We ran r2SCAN on SrLaRu2Si2 (P4mm) and found that its electric field gradient V_zz at Sr is -3.11 ×10²¹ V/m², its η of the EFG at Sr is 0.00, its size of the Sr NMR quadrupolar coupling C_Q is 22.9 MHz, its position of the highest-frequency peak in the strontium NQR spectrum is 3.82 MHz, its electric field gradient V_zz at La is -1.15 ×10²¹ V/m² and its η of the EFG at La is 0.00. We ran r2SCAN on MoFePt6 (P4/mmm) and found that its Fermi-level density of states is 0.78 per eV per atom.